Calculated properties

HSE06 predicts that CoPS (Pca2$_{1}$, no. 29) has a theoretical min. direct gap of 2.547 eV.

r²SCAN+rVV10 predicts that Al substituting for Ga in MnRh2Ga (P4/mmm) (1 in 8) has a D(E) averaged from about 0.4 eV below to about 0.4 eV above E$_{F}$ of 0.473 states/eV per atom, a degree of spin polarisation around E$_{F}$ of 44.58 %, a net μ$_{spin}$ per cell of 35.53 Bohr magnetons and a highest spin magnetic moment among all atomic sites of 3.925 Bohr magnetons.

PBEsol predicts that a (110) thin film of TiRuRhZn intermetallic (thickness ≈ 9 Å, Ir substituted for the outermost Rh) has a nearest-neighbor distance averaged over all atoms of 2.540 Å, a distance between the outermost atomic planes of 6.807 Å and a minimum distance d$_{min}$ from a substitution site to any atom in the rest of the slab of 2.513 Å.

PBEsol predicts that Ir$_{2}$Pt intermetallic (I4/mmm, no. 139) has a D(E) averaged from about 0.4 eV below to about 0.4 eV above E$_{F}$ of 1.192 states/eV per atom.

r2SCAN gives the (110) face of RhPt$_{2}$Ni$_{2}$Al$_{5}$ intermetallic (P4/mmm, no. 123) (8.3 Å thick layer) a D(E) averaged from about 0.2 eV below to about 0.2 eV above E$_{F}$ of 0.395 states/eV per atom.

HSE06 predicts that the (110) face of TiRu$_{5}$Al$_{4}$ intermetallic (P4/mmm, no. 123) (6.4 Å thick layer) has a D(E) averaged from about 0.2 eV below to about 0.2 eV above E$_{F}$ of 0.509 states/eV per atom.

r²SCAN+D3(BJ) gives SnPtS$_{2}$Se$_{2}$ (Cm, no. 8) a formation energy of -0.50 eV per atom.

PBEsol predicts that the (110) face of ScHfCoZn intermetallic (P4mm, no. 99) (9.0 Å thick layer) has a D(E) averaged from about 0.2 eV below to about 0.2 eV above E$_{F}$ of 0.832 states/eV per atom and a highest spin magnetic moment among all atomic sites of 0.000 Bohr magnetons.

PBEsol gives a V$_{\mathrm{Zn}}$[0] center in Mg$_{4}$CdZnO$_{6}$ (magnesium cadmium zinc oxide) (C2/m, no. 12) (supercell size: 48 atoms) (remark: doubtful: the moment doesn't fit the electron count, so bands are partly filled on this k-mesh) a theoretical max. energy gap near E$_{F}$ of 2.638 eV and a theoretical energy gap between occupied and unoccupied states of 0.000 eV.

MACE-MPA-0 (machine-learned potential) predicts that BaSrSn$_{4}$O$_{6}$ (barium strontium tin oxide) (Amm2, no. 38) has a formation energy of -1.95 eV per atom.

r²SCAN+D3(BJ) predicts that a two-dimensional (2D) nanosheet of SSb2SeTe (#12) (2-layer) has a cleavage energy E$_{cl}$ of 0.30 J/m^2.

r²SCAN+D3(BJ) gives an atomically thin sheet of MgV$_{2}$O$_{2}$F$_{8}$ (C2/m, no. 12) (3 monolayers) an electron affinity χ of 6.42 eV.

r²SCAN+SOC predicts that the (0001) face of Nb$_{3}$C$_{2}$ (niobium carbide) (R-3c, no. 167) (10.0 Å thick layer) has a workfunction of 4.75 eV.

LDA gives La$_{6}$Mn$_{2}$InGaS$_{14}$ (P3, no. 143) (remark: not the ground state; doubtful: it includes the strain energy of another functional's geometry) an enthalpy of mixing ΔH$_{mix}$ from the P63 end members La$_{3}$MnGaS$_{7}$ and La$_{3}$MnInS$_{7}$ of 1.694 meV atom⁻¹.

mBJ predicts that a Cu$_{\mathrm{Mo}}$ center in hexagonal MoSi$_{2}$ (on 1 of 9 sublattice sites) has a theoretical energy gap between occupied and unoccupied states of 0.000 eV.

HSE06+D3(BJ) gives a sheet of CaSb2O4 (C2/m) (1 layer) an IP of 5.70 eV.

HSE06 predicts that the (11-20) surface of Ge3C (R-3m) (3.6 Å film) has a theoretical VBM–CBM gap of 0.49 eV.

PET-OMat-S (machine-learned potential) gives Ti$_{2}$Pd$_{2}$GaBi intermetallic (I-42d, no. 122) (remark: without LO-TO splitting) an ω$_{max}$(Γ) of 255 cm^-1.

r2SCAN gives ordered Al$_{0.4}$Ga$_{0.6}$P (Imm2, no. 44) an atomic volume of 20.4 Å³/atom.

WC predicts that Cs$_{2}$Fe$_{2}$TeI$_{7}$ (P1, no. 1) (well-separated dopants) (remark: not the ground state) has a net μ$_{spin}$ per cell of 18 Bohr magnetons and a highest spin magnetic moment among all atomic sites of 3.579 Bohr magnetons.

PBEsol predicts that a (001) thin film of BaMg$_{2}$Au intermetallic (film thickness ~13 Å, plane indexed on the ordered lattice, Cd replacing the outermost Mg atoms) has a D(E) averaged from about 0.2 eV below to about 0.2 eV above E$_{F}$ of 0.634 states/eV per atom.

r²SCAN+D3(BJ) predicts that MoCu5 (P4/mmm) has a D(E) averaged from about 0.2 eV below to about 0.2 eV above E$_{F}$ of 0.423 states/eV per atom.

r2SCAN predicts that Fe substituting for Al in NiAs-type AlAs (P63/mmc) (1 in 18) has a D(E) averaged from about 0.4 eV below to about 0.4 eV above E$_{F}$ of 0.222 states/eV per atom, a degree of spin polarisation around E$_{F}$ of -2.14 %, a net μ$_{spin}$ per cell of 3.132 Bohr magnetons and a highest spin magnetic moment among all atomic sites of 3.028 Bohr magnetons.

r2SCAN predicts that a N$_{\mathrm{O}}$ center in Cd$_{2}$OS (P3m1, no. 156) (x_N = 25%) has an a-axis length of 3.796 Å, a c-axis length of 6.513 Å, an average bond length at the dopant site (4 nearest neighbors) of 2.189 Å and a volume change per atom of -0.760 %.

rMS-RPBEl predicts that a S$_{\mathrm{Br}}$ center in LiBrF$_{4}$ (I-4, no. 82) (x_S = 12.5%) has a net μ$_{spin}$ per cell of 1 Bohr magnetons and a highest spin magnetic moment among all atomic sites of 0.423 Bohr magnetons.

OFR2 predicts that the (10-10) surface of Sc3Pd2In3 (P-62m) (19.2 Å film) has a workfunction of 3.61 eV.

rev-vdW-DF2 predicts that an atomically thin sheet of Tl$_{5}$InS$_{4}$ (thallium indium sulfide) (C2/m, no. 12) (1 layer thick) has an electron affinity χ of 3.98 eV.

r²SCAN+SOC predicts that Al substituting for Ge in SnGeSi6 (P3m1) (1 in 4) (remark: doubtful: it includes the strain energy of another functional's geometry) has an energy of substitution of 0.49 eV.

r²SCAN+D3(BJ)-ATM gives a Sn$_{\mathrm{Al}}$ center in Ti$_{6}$RuAlC$_{4}$ (titanium ruthenium aluminum carbide) (P-6m2, no. 187) (on 1 of 4 sublattice sites) an energy of substitution of -0.44 eV.

r2SCAN gives Cu$_{5}$ZnO$_{8}$ (copper zinc oxide) (F-43m, no. 216) an a-axis length of 8.244 Å.

HSE06 predicts that an Al$_{\mathrm{Zn}}$ center (site 1 of 2) in MgCd$_{4}$Zn$_{2}$Te$_{7}$ (magnesium cadmium zinc telluride) (Imm2, no. 44) (on 1 of 4 sublattice sites) (remark: doubtful: the cell isn't fully relaxed) has a theoretical max. energy gap near E$_{F}$ of 1.575 eV and a theoretical energy gap between occupied and unoccupied states of 0.000 eV.

SCAN+rVV10 gives the (11-20) face of MgVN$_{2}$ (magnesium vanadium nitride) (R-3m, no. 166) (4.3 Å thick layer) an IP of 3.92 eV.